Computed values

single Mn atom on freestanding h-BN monolayer with a 21.8° tilt grain boundary of pentagon-heptagon (5-7) pairs containing N-N bonds
functional: r2SCAN+rVV10
remark: not checked against measurements; a trap on the path costs more to leave; from below, a trap on the path costs more to leave
through-layer migration barrier for an atom landing on the upper face, relative to its landing site: 0.96 eV
crossing barrier from the lower face to the upper face, with the landed adatom as initial state: 0.89 eV

gas-phase reaction WF6 + Si(NH2)3 → WF5 + SiF(NH2)3, second reactant: a molecular model of a K centre, which is a threefold Si with an unpaired electron; surface modeled: silicon nitride
functional: ωB97M-V//ωB97X-D3(BJ)
remark: not checked against measurements; the pair has a much lower bound form, so the molecule may stay on the site instead; strong spin-orbit coupling is left out
ΔrH(298 K): -202.8 kJ/mol
reaction free energy ΔG at 100 °C and 1 bar: -214.7 kJ/mol
reaction free energy ΔG at 200 °C and 1 bar: -217.5 kJ/mol
reaction free energy ΔG at 300 °C and 1 bar: -220.3 kJ/mol
reaction free energy ΔG at 400 °C and 1 bar: -222.9 kJ/mol